Calculated properties

Crystal, Space group, Theory, Volume [Å³/atom]
YAsOSe₂, C2/c, r²SCAN, 22.1